DFT results

r²SCAN run on non-crystalline Ga-Zn oxide of metal composition Ga:Zn = 1:1, Ga atom (neighbours O at 1.83, 1.85, 1.89 and 1.92 Å; nearest metal Zn at 2.93 Å; 4.14 Å from the defect) at an O vacancy (charge +1; the missing O was bonded to 1 Ga and 2 Zn; nearest metals Zn at 1.7 Å, Ga at 1.9 Å, Zn at 2.1 Å, Ga at 3.1 Å and Ga at 3.4 Å) (remark: not checked against measurements; a learned potential made the glass; this method's Ga and In couplings were 30 to 70% too small in two measured radicals; the isotropic part lacks core polarization; this form is never the stable one in HSE06) finished: A_iso(⁶⁹Ga) = 52.4 MHz, ⁶⁹Ga hyperfine tensor eigenvalue closest to zero = 50.1 MHz, ⁶⁹Ga hyperfine tensor eigenvalue of second-largest magnitude = 50.3 MHz, largest-magnitude principal component of the gallium-69 hyperfine interaction = 56.9 MHz
r²SCAN run on Ga₂O₃ in the amorphous state, Ga atom (neighbours O at 1.84, 1.85, 1.89 and 1.91 Å; nearest metal Ga at 3.01 Å; 4.41 Å from the defect) at an O vacancy holding one H (charge 0; as H on metal; the missing O was bonded to 3 Ga; nearest metals Ga at 1.8 Å, Ga at 1.8 Å, Ga at 2.5 Å, Ga at 3.1 Å and Ga at 3.4 Å) (remark: not checked against measurements; a learned potential made the glass; this method's Ga and In couplings were 30 to 70% too small in two measured radicals; the isotropic part lacks core polarization; this form is never the stable one in HSE06) finished: A_iso(⁶⁹Ga) = 96.0 MHz, ⁶⁹Ga hyperfine tensor eigenvalue closest to zero = 92.0 MHz, ⁶⁹Ga hyperfine tensor eigenvalue of second-largest magnitude = 92.0 MHz, largest-magnitude principal component of the gallium-69 hyperfine interaction = 104 MHz
LAK on r2SCAN geometries run on amorphous oxide with a metal composition of In:Ga:Zn = 1:4:1, Ga atom (neighbours O at 1.81, 1.88, 1.93 and 1.95 Å; H at 2.13 Å; nearest metal Ga at 2.86 Å; 2.13 Å from the defect) at interstitial H (charge 0; as H on metal; nearest metals Zn at 1.7 Å, Ga at 2.1 Å, Ga at 2.6 Å, Ga at 2.7 Å and Ga at 3.1 Å) (remark: a learned potential made the glass; the isotropic part lacks core polarization; this form is never the stable one in HSE06) finished: A_iso(⁶⁹Ga) = -87.0 MHz, ⁶⁹Ga hyperfine tensor eigenvalue closest to zero = -81.0 MHz, ⁶⁹Ga hyperfine tensor eigenvalue of second-largest magnitude = -89.0 MHz, largest-magnitude principal component of the gallium-69 hyperfine interaction = -90.0 MHz
r²SCAN run on non-crystalline Ga-Zn oxide of metal composition Ga:Zn = 2:1, Ga atom (neighbours O at 1.82, 1.84 and 1.88 Å; nearest metal Ga at 2.80 Å; 1.48 Å from the defect) at an O vacancy (charge +1; the missing O was bonded to 3 Ga; nearest metals Ga at 1.5 Å, Ga at 2.0 Å, Ga at 2.9 Å, Zn at 3.4 Å and Ga at 3.5 Å) (remark: not checked against measurements; a learned potential made the glass; this method's Ga and In couplings were 30 to 70% too small in two measured radicals; the isotropic part lacks core polarization; this form is never the stable one in HSE06) finished: A_iso(⁶⁹Ga) = 945 MHz, ⁶⁹Ga hyperfine tensor eigenvalue closest to zero = 887 MHz, ⁶⁹Ga hyperfine tensor eigenvalue of second-largest magnitude = 892 MHz, largest-magnitude principal component of the gallium-69 hyperfine interaction = 1056 MHz
r²SCAN run on non-crystalline Ga-Zn oxide of metal composition Ga:Zn = 5:1, Ga atom (neighbours O at 1.82, 1.87, 1.94 and 1.97 Å; nearest metal Ga at 2.84 Å; 1.64 Å from the defect) at an O vacancy holding one H (charge 0; as H on metal; the missing O was bonded to 3 Ga; nearest metals Ga at 1.6 Å, Ga at 1.7 Å, Ga at 1.9 Å, Zn at 3.2 Å and Ga at 3.3 Å) (remark: not checked against measurements; a learned potential made the glass; this method's Ga and In couplings were 30 to 70% too small in two measured radicals; the isotropic part lacks core polarization; this form is never the stable one in HSE06) finished: A_iso(⁶⁹Ga) = 684 MHz, ⁶⁹Ga hyperfine tensor eigenvalue closest to zero = 654 MHz, ⁶⁹Ga hyperfine tensor eigenvalue of second-largest magnitude = 657 MHz, largest-magnitude principal component of the gallium-69 hyperfine interaction = 742 MHz
HSE06 on r2SCAN geometries run on amorphous oxide with a metal composition of In:Ga:Zn = 3:1:1, Ga atom (neighbours O at 1.83, 1.83, 1.91 and 1.92 Å; H at 1.95 Å; nearest metal Ga at 3.04 Å; 1.95 Å from the defect) at interstitial H (charge 0; as H on metal; nearest metals In at 1.9 Å, Ga at 2.0 Å, Zn at 2.4 Å, In at 3.5 Å and Zn at 3.6 Å) (remark: a learned potential made the glass; the structure isn't a minimum in HSE06; this method's Ga and In couplings were 30 to 70% too small in two measured radicals; the isotropic part lacks core polarization; this form is never the stable one in HSE06) finished: A_iso(⁶⁹Ga) = -157 MHz, ⁶⁹Ga hyperfine tensor eigenvalue closest to zero = -138 MHz, ⁶⁹Ga hyperfine tensor eigenvalue of second-largest magnitude = -164 MHz, largest-magnitude principal component of the gallium-69 hyperfine interaction = -169 MHz
HSE06 on r2SCAN geometries run on non-crystalline In-Ga oxide of metal composition In:Ga = 1:5, Ga atom (neighbours O at 1.87, 1.87, 1.88 and 1.96 Å; nearest metal Ga at 2.92 Å; 3.53 Å from the defect) at an O vacancy holding one H (charge 0; as H on metal; the missing O was bonded to 3 Ga; nearest metals Ga at 1.7 Å, Ga at 1.8 Å, Ga at 2.2 Å, Ga at 3.4 Å and Ga at 3.5 Å) (remark: not checked against measurements; a learned potential made the glass; it may ionize in a larger cell; this method's Ga and In couplings were 30 to 70% too small in two measured radicals; the isotropic part lacks core polarization; this form is never the stable one in HSE06) finished: A_iso(⁶⁹Ga) = 633 MHz, ⁶⁹Ga hyperfine tensor eigenvalue closest to zero = 608 MHz, ⁶⁹Ga hyperfine tensor eigenvalue of second-largest magnitude = 611 MHz, largest-magnitude principal component of the gallium-69 hyperfine interaction = 681 MHz
r²SCAN run on amorphous In-Ga-Zn oxide (In:Ga:Zn = 1:3:6), Ga atom (neighbours O at 1.80, 1.83, 1.84 and 1.90 Å; nearest metal Zn at 2.77 Å; 3.07 Å from the defect) at an O vacancy (charge +1; the missing O was bonded to 1 Ga and 3 Zn; nearest metals Zn at 2.1 Å, Zn at 2.2 Å, Zn at 2.5 Å, Ga at 2.5 Å and Ga at 3.1 Å) (remark: not checked against measurements; a learned potential made the glass; this method's Ga and In couplings were 30 to 70% too small in two measured radicals; the isotropic part lacks core polarization; this form is never the stable one in HSE06) finished: A_iso(⁶⁹Ga) = 35.8 MHz, ⁶⁹Ga hyperfine tensor eigenvalue closest to zero = 30.2 MHz, ⁶⁹Ga hyperfine tensor eigenvalue of second-largest magnitude = 31.5 MHz, largest-magnitude principal component of the gallium-69 hyperfine interaction = 45.7 MHz